Computed values

Q: What does PW91 give for Mn2Fe2N in Cmmm, #65?
A: The density of states within about 0.2 eV of the Fermi energy is 1.085 states/eV per atom, the spin polarization ratio near the Fermi energy is 2.65 % and the largest local magnetic moment (spin contribution) is 2.205 μB.

Task: estimate the GGA-PBE result for ordered Si0.5Ge0.25Sn0.25 in R3m, #160 (+3% biaxial strain in the (10-10) plane, other dimensions held).
Answer: density of states within about 0.2 eV of the Fermi energy 0.065 states/eV per atom, E_strain 19.56 meV/atom and half-trace of the in-plane stress tensor (compression negative) 3.996 GPa